Calculated properties

Ga4AlN2P3 (space group R3m), at 10 GPa by r²SCAN -> reflectivity at 589 nm 24.65 %, optical constant n at 589 nm 2.969, k at 589 nm 0.099, optical constant n at 193 nm 2.048, k at 193 nm 2.979
BaCo2H6 (space group P6/mmm) by r²SCAN -> reflectivity at 589 nm 24.32 %, optical constant n at 589 nm 1.300, k at 589 nm 1.258, optical constant n at 193 nm 1.963, k at 193 nm 1.035
Ti2Zr2O (space group P4/mmm) by OFR2 -> reflectivity at 589 nm 60.21 %, optical constant n at 589 nm 3.179, k at 589 nm 3.807, optical constant n at 193 nm 1.076, k at 193 nm 1.853
BiIn2LaSe4 (space group P2/m), biaxially strained by +2.4% in the (010) plane by SOGGA -> reflectivity at 589 nm 48.45 %, optical constant n at 193 nm 0.882, k at 193 nm 1.853
CdSb2SeSCl2 (space group Cm) by GGA-PBEsol -> reflectivity at 589 nm 30.01 %, optical constant n at 589 nm 3.103, k at 589 nm 0.949, optical constant n at 193 nm 1.034, k at 193 nm 1.732
Ta2AlLuN4O2 (space group Fmm2) by GGA-PBEsol -> reflectivity at 589 nm 33.35 %, optical constant n at 589 nm 3.606, k at 589 nm 0.655, optical constant n at 193 nm 1.975, k at 193 nm 1.663
Sb2Te3 (space group R-3c) by r2SCAN-L -> reflectivity at 589 nm 66.13 %, optical constant n at 589 nm 3.834, k at 589 nm 4.681, optical constant n at 193 nm 1.091, k at 193 nm 1.496; vs experiment: Sb2Te3 (trigonal, R-3m): refractive index = 9
TiW2Mn (space group P4/nmm), -1.2% biaxial strain in the (001) plane by r²SCAN -> reflectivity at 589 nm 55.83 %, optical constant n at 589 nm 4.086, k at 589 nm 3.337, optical constant n at 193 nm 1.343, k at 193 nm 3.140
Ta2TiWCo8 (space group P-4m2) by GGA-PBEsol (remark: doubtful: two programs disagree under PBEsol) -> reflectivity at 589 nm 56.84 %, k at 589 nm 3.349, k at 193 nm 2.237
Al2GaPdIr2Zr3 (space group Amm2) by GGA-PBEsol -> reflectivity at 589 nm 55.85 %, optical constant n at 589 nm 3.805, k at 589 nm 3.374, optical constant n at 193 nm 1.212, k at 193 nm 2.199
IrMg3O6 (space group R-3), biaxially strained by +1% in the (0001) plane by OFR2 -> reflectivity at 589 nm 32.14 %, optical constant n at 589 nm 1.425, k at 589 nm 1.587, optical constant n at 193 nm 1.875, k at 193 nm 1.336
W2Si (space group P-31m), biaxially strained by -2% in the (0001) plane by GGA-PBEsol -> reflectivity at 589 nm 49.99 %, optical constant n at 589 nm 4.252, k at 589 nm 2.536, optical constant n at 193 nm 1.398, k at 193 nm 2.379
AsP3 (space group R3m) by LDA -> reflectivity at 589 nm 41.68 %, optical constant n at 589 nm 4.191, k at 589 nm 1.341, optical constant n at 193 nm 1.110, k at 193 nm 2.721
PbGe2Si5 (space group Pmm2), at 8 GPa by LDA -> reflectivity at 589 nm 45.89 %, optical constant n at 193 nm 0.796, k at 193 nm 2.671
In6P3AsSb2 (space group P3m1) by r²SCAN -> reflectivity at 589 nm 37.74 %, optical constant n at 589 nm 3.950, k at 589 nm 0.937, optical constant n at 193 nm 1.079, k at 193 nm 2.357
SnInAg6 (space group P-6m2) by GGA-PBEsol -> reflectivity at 589 nm 76.52 %, optical constant n at 589 nm 1.445, k at 589 nm 4.317, k at 193 nm 1.493
orthorhombic barium metasilicate, biaxially strained by +2.4% in the (001) plane by HSE06+BSE -> reflectivity at 589 nm 7.689 %, optical constant n at 589 nm 1.767; vs experiment: unstrained BaSiO3 (P212121): refractive index = 1.67
Mn2RuGaN (space group P4/mmm) by TPSS -> reflectivity at 589 nm 53.71 %, optical constant n at 589 nm 3.219, k at 589 nm 3.165, optical constant n at 193 nm 1.137, k at 193 nm 2.212
Ag3GeS4 (space group Pmn21), ε = +2% along [001], all other strain components zero by r²SCAN -> reflectivity at 589 nm 13.43 %, optical constant n at 589 nm 2.136, k at 589 nm 0.184, optical constant n at 193 nm 2.241, k at 193 nm 1.401
Lu3ScSb4 (space group Pm-3m), -3% uniaxial strain along [111] by rMS-RPBEl -> reflectivity at 589 nm 44.00 %, optical constant n at 589 nm 3.681, optical constant n at 193 nm 1.488, k at 193 nm 2.078
NiAuIn4 (space group P4/mmm) by LDA -> reflectivity at 589 nm 67.16 %, optical constant n at 589 nm 3.129, k at 589 nm 4.589, optical constant n at 193 nm 0.756, k at 193 nm 1.725
CuPd (space group R-3m), at 6 GPa by GGA-PBEsol -> reflectivity at 589 nm 66.78 %, optical constant n at 589 nm 2.106, k at 589 nm 3.964, optical constant n at 193 nm 1.168, k at 193 nm 1.673
CoTiSi (space group Pnma), uniaxial strain ε = +1% along [100] by r²SCAN -> reflectivity at 589 nm 55.39 %, optical constant n at 589 nm 3.710, k at 589 nm 3.329, optical constant n at 193 nm 1.716, k at 193 nm 1.869
Cr3V5 (space group P4/mmm), uniaxial strain ε = +2% along [110] by r²SCAN (remark: doubtful: two programs disagree under PBEsol) -> reflectivity at 589 nm 57.60 %, optical constant n at 589 nm 3.881, k at 589 nm 3.576, optical constant n at 193 nm 0.593, k at 193 nm 2.422